HSEsol predicts that Hf<sub>2</sub>Si(10-10) [P-62m, hexagonal] (18.8 Å thick) has a theoretical E<sub>gap</sub> of 0.00 eV.

r2SCAN meta-GGA predicts that a niobium-for-nickel substitution in In<sub>3</sub>Ni<sub>2</sub> [P-3m1, trigonal] (on 1 of 12 sublattice sites) (remark: doubtful) has an energy of substitution of 1.92 eV.